Simulation summary

crystal, symmetry, system, method, remark, calculated E_gap [eV], experiment
ordered In0.5Ga0.5Sb, P3m1, -, mBJ, doubtful: so small a gap may close between the k-points, 0.05, "In0.5Ga0.5Sb (alloy, F-43m): band gap = 0.43 eV"
ordered In0.8Ga0.2Sb, R-3m, -, r2SCAN+rVV10+SOC, -, 0.00, "In0.8Ga0.2Sb (alloy, F-43m): band gap = 0.23 eV (polycrystal, 300 K, electrical and optical)"
ordered Cd0.75Zn0.25Te, P-43m, -, HSE06, -, 1.74, -
Y2Al3Si2, C2/m, "(100) biaxial strain, ε_∥ = -3.6%, ε_⊥ = 0", HSE06, -, 0.00, -